| Formula | Symmetry | Method | Remark | Energy relative to the P4/mmm structure [meV/atom] |
|---|---|---|---|---|
| Ir3Pd5 | Cmmm | TPSS | doubtful: it includes the strain energy of another functional's geometry | -1.46 |